{"compound": "CdI2-type S2Si", "system": "+2.25% shear deformation between [0001] and [1-100]", "method": "DFT-LDA", "theoretical E_g^dir [eV]": 1.817}
{"compound": "O12Sn3SrTi4", "space_group": "Amm2", "system": "under 16 GPa pressure", "method": "MACE-MPA-0+D3(BJ) (machine-learned potential)", "V/N [Å^3/atom]": 11.4}
{"compound": "Ba2O7P2", "space_group": "C2/m", "method": "MACE-MPA-0 (machine-learned potential)", "remark": "without LO-TO splitting", "highest Γ-point phonon frequency [cm-1]": 1024}
{"compound": "Ta4Cr2C3", "space_group": "P3m1", "method": "r2SCAN meta-GGA", "ΔH_f [eV atom⁻¹]": -0.39}